DFT results

Sr-substituted polar orthorhombic Hf0.5Zr0.5O2 with Sr on 6.25% of cation sites and 3.12% of the O sites vacant to compensate it, (111) film, -2% epitaxial strain, one Hf15Zr15Sr2O62 SQS supercell by r2SCAN+rVV10 → mean Born dynamical charge of Sr 2.64 e, mean Born dynamical charge of Hf 5.21 e, mean Born dynamical charge of Zr 5.26 e, mean Born dynamical charge of O -2.62 e
Sr-substituted polar orthorhombic HfO2 with Sr on 3.12% of cation sites and 1.56% of the O sites vacant to compensate it, (111) film, -3% epitaxial strain, one Hf31SrO63 SQS supercell by r2SCAN+rVV10 → mean Born dynamical charge of Sr 2.68 e, mean Born dynamical charge of Hf 5.17 e, mean Born dynamical charge of O -2.59 e
Sr-substituted polar orthorhombic ZrO2 with Sr on 3.12% of cation sites and 1.56% of the O sites vacant to compensate it, (111) film, -3% epitaxial strain, one Zr31SrO63 SQS supercell by r2SCAN+rVV10 → mean Born dynamical charge of Sr 2.68 e, mean Born dynamical charge of Zr 5.35 e, mean Born dynamical charge of O -2.67 e
Sr-substituted polar orthorhombic Hf0.5Zr0.5O2 with Sr on 3.12% of cation sites and 1.56% of the O sites vacant to compensate it, (001) film, +3% epitaxial strain, one Zr16Hf15SrO63 SQS supercell by r2SCAN+rVV10 → mean Born dynamical charge of Sr 2.61 e, mean Born dynamical charge of Hf 5.22 e, mean Born dynamical charge of Zr 5.29 e, mean Born dynamical charge of O -2.63 e
monoclinic P21/c polymorph of ZrO2 doped with strontium (6.25% of metal sites, each cation plane normal to the polar phase's b axis filled before the adjacent one is started) and compensated by oxygen vacancies (3.12% of oxygen sites), unstrained Zr30Sr2O62 supercell by r2SCAN+rVV10 → mean Born dynamical charge of Sr 2.65 e, mean Born dynamical charge of Zr 5.24 e, mean Born dynamical charge of O -2.62 e